## Y4AlGe3 in Pmm2
r2SCAN results
absorption cross section per unit volume of a small sphere in water from 400 to 700 nm: 13 μm²/μm³
absorption cross section per unit volume of a small sphere in water from 700 to 1350 nm: 8.1 μm²/μm³